Simulation summary

Formula; Space group; System; Functional; Remark; Result
adsorbate-free Cu(100); -; C atom (bonded to 3 C) of intact adsorbed Ru(EtCp)2, adsorbed at an areal density of 0.99/nm²; r2SCAN on r2SCAN+rVV10 geometries; partly dissociated, with a bond stretched by over 18%; "Bader charge on C in the ground state -0.03 e; net Bader charge of the core-ionized carbon atom, core-hole charge included -1.22 e; adsorbate Bader electron gain in the core-hole state (overstates charge transfer) 0.76"
amorphous SiO2 bearing 4.1 fluorine atoms per square nanometer; -; "C atom (bonded to N and 3 C; one of 2 alike) of intact adsorbed Mo(NtBu)2(NMe2)2, adsorbed at an areal density of 0.69/nm²"; r2SCAN on r2SCAN+rVV10 geometries; "one small patch, and a learned potential made the glass; the surface is metastable, as it has a lower form"; "Bader charge on C in the ground state 0.45 e; net Bader charge of the core-ionized carbon atom, core-hole charge included -0.67 e; adsorbate Bader electron gain in the core-hole state (overstates charge transfer) 0.05; spread of initial-state C 1s binding-energy shifts over like sites (maximum minus minimum) 0.13 eV"
monoclinic HfO2(-111) chlorinated to 2.3 terminal and 6.9 bridging Cl per nm²; -; C atom (bonded to 3 H and O) of intact adsorbed MeOH, adsorbed at an areal density of 0.76/nm²; r2SCAN on r2SCAN+rVV10 geometries; -; "Bader charge on C in the ground state 0.46 e; net Bader charge of the core-ionized carbon atom, core-hole charge included -0.60 e; adsorbate Bader electron gain in the core-hole state (overstates charge transfer) 0.14"
4H-silicon carbide; P63mc; F(C)–Ti(Si), 4H polytype, charge +3, on the C site with 4 Si at 1.88 to 1.90 Å and the Si site with 4 C at 1.88 to 1.89 Å, atom: C with 3 Si at 1.88 to 1.89 Å and 1 Ti at 1.96 Å, 2.0 Å from the defect; DFT-r2SCAN; -; "ground-state Bader charge of C -2.42 e; change in C Bader charge relative to the perfect crystal 0.31 e"